According to r2SCAN+U shifted to the HSE06 gap, Rb3UI2Br6 (space group C2/m) has a calculated optical absorption onset relative to Eg of 0.05 eV, a direct absorption edge (α = 10 μm⁻¹) of 1.61 eV, an α_dir(589 nm) of 12 per μm and an ideal solar cell efficiency for a 0.5 μm thick absorber with direct absorption only of 26.6 %.